tetragonal Ac2Mn2O3Se2 in I4/mmm
functional: HSE
calculated bandgap energy: 2.7 eV

orthorhombic Sr2La6Cu3TiO16 in Cmmm
functional: HSE
calculated bandgap energy: 3.4 eV

Cs2RbPdO2 in Pnnm
functional: HSE
calculated bandgap energy: 1.7 eV

monoclinic Rb3Ag2CeBr9 in C2/m
functional: HSE
calculated bandgap energy: 0.0 eV

monoclinic MoO(OH) in P21/m
functional: HSE
calculated bandgap energy: 2.9 eV

tetragonal PuOSe in P4/nmm
functional: r²SCAN
calculated bandgap energy: 0.1 eV

triclinic RbAlAs2O7 in P-1
functional: HSE
calculated bandgap energy: 5.4 eV

IrVTe4 in Pmn21
functional: HSE
calculated bandgap energy: 0.0 eV